Computed values

Pt3SiGe [Cmcm, orthorhombic] by r²SCAN (remark: doubtful: it includes the strain energy of another functional's geometry) -> mixing enthalpy with respect to Cmcm Pt3Ge2 and Cmcm Pt3Si2 -15.07 meV/atom